Computed values

When a Na-for-In substitution (Na_In) in cubic In2O3 (charge -1, spin 1/2, on the In site with 6 O at a mean 2.18 Å, about C1 symmetry, nucleus: Na with 6 O at 2.29 to 2.48 Å, part of the defect, 2.48 Å from the atom with the most spin) is calculated with PBEsol on HSE06 geometries (remark: this charge is never the stable one), the ²³Na quadrupolar coupling constant C_Q is 2.70 MHz and the Voronoi atomic spin population ρ is 0.001 electrons. When Mo(CO)6(ads) on bare monoclinic-phase HfO2(-111) (coverage 0.76 per nm², intact) is calculated with HSE06-D3//r²SCAN+rVV10 (remark: not checked against measurements), the adsorbate binding energy E_b (more negative = stronger binding) is -1.61 eV. We ran r²SCAN+rVV10 on an N atom (bonded to 2 H and N, and to Cu of the surface) of intact adsorbed Me2NNH2 on clean Cu(111) (coverage 1.14 per nm²) and found that its length of the N–H bond is 1.02 Å, its bonded N–N distance is 1.46 Å, its adsorbate–surface N–Cu bond length is 2.13 Å and its z − z(top heavy atom of the adsorbate-free surface) is 2.1 Å. When a Zn atom (bonded to 4 O at 1.92 to 2.26 Å) in amorphous InGaZnO4 (cooled at 270 K/ps) (defect-free, quenched sample 3) is calculated with HSE06 on r²SCAN geometries (remark: such values missed their lab check; a learned potential made the glass), the ⁶⁷Zn quadrupolar coupling constant C_Q is 33.0 MHz. We ran PBEsol on r²SCAN+rVV10 geometries on a freestanding (100)-oriented HfO2 thin film 6 cation layers thick, cut from the ferroelectric orthorhombic Pca2_1 phase (polar axis c, 1×2 cell, bare, doped with 2 Gd for Hf and 1 O vacancy per 51 Å² cell, dopants in the outermost cation layer) (remark: not checked against measurements; the doped film is only metastable) and found that its energy of solution of bixbyite Gd2O3 with formation of monoclinic HfO2 is -0.014 eV per Gd and its ΔE_vac(doped) − ΔE_vac(undoped) with ΔE_vac taken as dopant-side face minus far face is -0.96 eV. We ran transition-state theory on rev-vdW-DF2//r²SCAN+rVV10 on the reaction O-H* + Ta(NtBu)(NMe2)3 → O-Ta(NtBu)(NMe2)2* + HNMe2 (Ta(NtBu)(NMe2)3 = (tert-butylimido)tris(dimethylamido)tantalum) at a full inhibitor layer of (dimethylamino)trimethylsilane (bound by SiMe3(NMe2) + H* → SiC3H9* + C2H7N; 0.7 per nm²) on methylated amorphous SiO2 (a model of SiOCH), with 2.8 Si-CH3 and 1.4 OH per nm² (1.45 nm² cell, gas at 10 Pa) (remark: not checked against measurements; one patch of a glass that a learned potential made; the slab may have a lower form; with estimated vibrations) and found that its activation energy for reaction out of the adsorbed state from the Arrhenius equation at 250 °C is 0.58 eV, its base-10 logarithm of the unimolecular rate constant from the adsorbed state in s⁻¹ at 250 °C is 7.0, its log10 of the reverse rate constant in s⁻¹ at 250 °C is 6.3 and its log10 of the reactive sticking coefficient at 250 °C is -5.6. When Fe in an interstitial position next to a substitutional In dopant (Fe_i–In_Si) in diamond cubic Si (charge 0, spin 3/2, about C2v symmetry, nucleus: Si with 3 Si at 2.33 to 2.34 Å, 1 Fe at 2.45 Å and 1 In at 2.62 Å, 2.45 Å from the atom with the most spin, mean of 2 alike) is calculated with r²SCAN on HSE06 geometries (remark: the isotropic part lacks core polarization), the isotropic ²⁹Si hyperfine parameter A_iso is -6.11 MHz and the ²⁹Si anisotropic HFCC A_aniso (A∥ = A_iso + 2A_aniso) is -2.93 MHz. When H_i near the amorphous SiO2/amorphous InGaZnO4 interface, model 2 (0.1 Å into the amorphous InGaZnO4 from interface 1, bonded to 1 O at charge +1, bonded to 1 In + 1 Zn at charge -1) is calculated with HSE06 (remark: one site in one model; one charge is only metastable; the glass itself may hold the carrier; this method missed its lab check; includes rebonding), the configuration coordinate displacement ΔQ for the +1/-1 transition is 10.0 amu^½ Å. When O3 on the bare cobalt (0001) surface (coverage 1.19 per nm², reacted: split into 3 × O (on Co), 2 O-O bonds opened) is calculated with vdW-DF2 (remark: the same calculation in r2SCAN+rVV10 missed its lab check; other products may be lower), the reactive adsorption energy E_ads vs. gas-phase adsorbate (more negative = stronger binding) is -9.14 eV. When the gas-phase dissociation GaMe2(SiCl3) → GaMe2 + SiCl3 is calculated with r²SCAN-D4//ωB97X-D3(BJ) (remark: not checked against measurements), the bond dissociation energy at 0 K is 2.91 eV. When the reaction Cl* + H* → HCl(g) (recombinative desorption) at neighbouring atoms of two dimers in one row (Ge-Cl and Ge-H) on otherwise H-passivated Ge(001)-(2×1) surface with the first atom dimerized with a single B atom (no H on B, 2.56 nm² cell) is calculated with rev-vdW-DF2//r²SCAN+rVV10 (remark: r2SCAN+rVV10 missed its lab check on barriers; no saddle was found), the activation barrier is 1.77 eV. When hydrogen interstitial defect in a-Ga-Zn-O, Ga/Zn = 1/1 (162-atom sample no. 3, Fermi level at the conduction band minimum, against ½H2) is calculated with HSE06 (relaxed in HSE06) (remark: a learned potential made the glass; the activation energy is too high, to judge by measurements; the highest saddle's energy is only estimated), the E_f + E_m (lowest formation energy, long-range migration barrier), q = +1 is 0.91 eV. We ran PBE0-D3(BJ)/SMD//B3LYP-D4 with no outer waters on the aqueous conversion of [RuO(OH)4] (distorted square pyramidal, singlet) to [RuO2(OH)2(H2O)] (trigonal bipyramidal, triplet) (balanced by liquid water) (remark: not checked against measurements) and found that its ΔG⦵ at 25 °C is 22.5 kJ mol⁻¹. When an In atom (bonded to 5 O; 3.74 Å from the defect) at an O vacancy holding two H (charge +2; as one H on metal and a hydroxyl; the missing O was bonded to 1 In and 3 Zn; nearest metals Zn at 1.9 Å, Zn at 2.2 Å, In at 2.3 Å, Zn at 2.8 Å and Zn at 3.1 Å) in indium zinc oxide (amorphous, 1 In per 5 Zn) is calculated with LAK on r²SCAN geometries (remark: such values missed their lab check, which had only other elements; a learned potential made the glass), the ¹¹⁵In C_Q is 245 MHz. When the gas-phase reaction Si(CH3)2(N(CH3)2)2 + Si(NH2)4 → Si(CH3)2(NH2)(N(CH3)2) + Si(NH2)3(N(CH3)2) (second reactant: a molecular model of an amino group; surface modeled: silicon nitride) is calculated with r²SCAN-D4//ωB97X-D3(BJ) (remark: not checked against measurements; one step's saddle wasn't found in DFT), the enthalpy change at 298 K from the separated reactants to the singlet activated complex of step 1 of 2 is 114.1 kJ mol⁻¹. We ran LDA on polar orthorhombic (Pca21) HfO2 with Lu on 12.5% of the cation sites and compensating vacancies on 3.12% of the O sites (stress-free, one quasi-random Hf28Lu4O62 cell) (remark: not checked against measurements) and found that its bulk modulus (Voigt–Reuss–Hill average) is 226 GPa and its G_H is 95 GPa.